According to DFT (PBEsol), A15 Ti3Pt has an electronic density of states near the Fermi level (within about 0.2 eV) of 1.243 states/eV per atom.
According to GFN1-xTB (tight binding), Mo1 S8 Ta1 W2 (P-6m2) has a C33 of 88.78 GPa and a C44 of 8.01 GPa.
According to DFT (PBEsol), Ga2AlAs3 (P-4m2) (P-4m2 order with 22% unlike pairs) has a volume per atom of 23.0 Å3/atom.
At the DFT (PBE) level, HfSnO4 (Pmn21) shows a volume per atom of 12.7 Å3/atom.
According to r2SCAN meta-GGA, Al1 Co1 Pt1 Ti1 (Pmmm) has a volume per atom of 13.7 Å3/atom.
At the HSE06 hybrid DFT level, Ga2PAs (C2) shows a calculated minimum direct energy gap of 1.757 eV. As measured, GaP0.5As0.5 (alloy, F-43m) has a smallest direct gap of 2.04 eV (polycrystal, 1e+17 carriers per cm³, 300 K, electroreflectance).
At the GW (G0W0@PBE) level, rock-salt sodium bromide (pressurized to 4 GPa) shows a calculated band gap Eg of 6.86 eV. In the lab, NaBr (Fm-3m) at ambient pressure shows a band gap of 7.4 eV.
According to PET-OMat-S (machine-learned potential), Zr2NbRu3Si3 (Amm2) has a min. optical phonon freq. at Γ (imag. as negative) of 90.79 1/cm.
According to PET-OMAD-S+D3(BJ) (machine-learned potential), InAlSb2 (P-4m2) has a volume per atom of 30.6 Å3/atom.
According to WC, Al1 In2 O6 Sc1 (R3) has a formation energy from the elements of -2.57 eV per atom.
At the DFT (PBE) level, sodium lanthanum titanate (Pmm2) (pressurized to 7.5 GPa) (remark: doubtful) shows a hole eff. mass (directional harmonic avg.) of 1.161 m₀.
At the DFT (PBE) level, Au3 Cs1 O2 (P-3m1) (-2.25% biaxial strain in (10-10), no Poisson relaxation) shows a min. optical phonon freq. at Γ (imag. as negative) of 24.96 1/cm, a one-third of the trace of the high-frequency dielectric tensor of 4.436 and a long-wavelength refractive index n∞ averaged over polarisation directions of 2.106.
According to PET-MAD-S 1.6 (machine-learned potential), Ta1 Ti1 W6 (Pmmm) (+1.6% biaxial strain in (001), no Poisson relaxation) has a strain energy of 12.20 meV/atom and an average of the two in-plane principal stresses (tension taken as positive) of 7.316 GPa.
At the DFT (PBEsol) level, Mg1 O2 Sn1 (P21/m) (-0.5% biaxial strain parallel to (001)) shows a lattice parameter a of 4.954 Å, a b-axis length of 3.498 Å, a unit-cell edge length c of 7.478 Å, a mass density of 4.602 g/cm³, a nearest-neighbor distance averaged over all atoms of 2.035 Å and a shortest Sn–neighbor distance in the first coordination shell of 2.136 Å.
At the DFT (PBE) level, As4 Ni1 Sn1 Zr10 (I422) shows a net magnetic moment μ of 0.00 μ_B/atom.
At the DFT-LDA level, Au3 In1 (Fm-3m) shows an electronic density of states near the Fermi level (within about 0.2 eV) of 0.282 states/eV per atom.
At the DFT (PBE) level, B1 Ni2 Ta4 (Fd-3m) shows a net magnetic moment μ of 0.00 μ_B/atom.
According to DFT-LDA, a nanosheet of Hf1 S1 Se1 (both in-plane lattice constants changed by -0.5%) has a min. optical phonon freq. at Γ (imag. as negative) of 107.4 1/cm.
According to DFT (PBEsol), wurtzite gallium(III) phosphide (P63mc) (under uniaxial strain of -1% in the [11-20] direction) has a strain energy of 0.961 meV/atom and a uniaxial tensile stress (negative in compression) of -1.447 GPa.
According to DFT-LDA, a nanosheet of Br1 Cl1 N2 Zr2 has a min. optical phonon freq. at Γ (imag. as negative) of 97.22 1/cm.
According to DFT (PBEsol), C1 Hf1 N1 Ti1 (R3m) has an electronic density of states near the Fermi level (within about 0.2 eV) of 0.294 states/eV per atom and a mean Fermi speed of 6.726 10⁵ m/s.
According to rev-vdW-DF2, Bi1 Ge2 S5 Sb1 (R3m) (under uniaxial strain of +3% in the [1-100] direction) has an average transverse strain of -0.937 %.
According to WC, Bi1 Ho1 Pt1 (P42/mmc) has a net magnetic moment μ of 1.19 μ_B/atom.
According to MACE-MPA-0+D3(BJ) (machine-learned potential), Hf3SnO8 (P-43m) has a VRH shear modulus G of 46.06 GPa, a Hill-averaged Young's modulus of 129.5 GPa, a C11 of 389.7 GPa, a C12 of 149.4 GPa, a C44 of 21.05 GPa and a Poisson's ratio (Voigt–Reuss–Hill average) of 0.406.
According to rVV10, Br6 Sc1 V1 (P-31m) (under uniaxial strain of -2% in the [1-100] direction) has a net magnetic moment μ of 0.25 μ_B/atom.
According to DFT (PBE), Ga3Al3NP5 (Cm) (+3% uniaxial strain along [010]) has a lattice parameter a of 13.93 Å, a b-axis length of 3.900 Å, a unit-cell edge length c of 8.937 Å, a mass density of 3.269 g/cm³, a nearest-neighbor distance averaged over all atoms of 2.241 Å and a shortest Ga–neighbor distance in the first coordination shell of 2.029 Å.
At the PBE+D3(BJ) level, magnesium orthostannate (Pbam) (remark: doubtful: it includes the strain energy of another functional's geometry) shows a total energy with respect to the Imma structure of 32.81 meV/atom.
According to DFT (PBE), Pt1 S2 Te2 Zr1 (Cm) has an electronic density of states near the Fermi level (within about 0.4 eV) of 0.232 states/eV per atom.
At the DFT (PBEsol) level, Al1 In1 N2 (Cm) (+1.6% biaxial strain parallel to (001)) shows a volume per atom of 13.1 Å3/atom.
According to MACE-MPA-0 (machine-learned potential), CuWO3 (Pm-3m) (remark: without LO-TO splitting) has a highest-frequency Γ mode without LO–TO splitting of 537 1/cm.
At the PET-MAD-S 1.6 (machine-learned potential) level, C1 Ge9 (R3m) shows a VRH shear modulus G of 45.43 GPa, a Hill-averaged Young's modulus of 113.1 GPa, a C11 of 134.4 GPa, a C12 of 47.10 GPa, a C13 of 34.45 GPa and a C33 of 165.6 GPa.
According to DFT (PBEsol), Ca1 Ni2 P2 (I4/mmm) has a volume per atom of 13.8 Å3/atom.